| Formula | System | Functional | Remark | Lower bound on the orders of magnitude by which uptake is faster on W(110) than on Si3N4 at 150 °C | Upper limit of the common logarithm of the uptake rate on W(110) divided by that on Si3N4, 150 °C |
|---|---|---|---|---|---|
| bare W(110) against amorphous Si3N4 having 4.3 NH2 and 4.3 NH sites per nm² | initial uptake of HfI4 after the inhibitor trimethoxy(propyl)silane (100 Pa; a full layer wherever it stays), 10 Pa precursor partial pressure | transition-state theory on optB88-vdW//r2SCAN+rVV10 (no better than guessing on published processes) | r2SCAN+rVV10 missed its lab check on sticking probabilities; first steps on ideal surfaces, not a film's selectivity; one patch of a glass that a learned potential made; the limits are for a further step that takes 1 s or no time; the slab has a lower form; this approach missed its lab check on selectivity | -5.5 | -2.7 |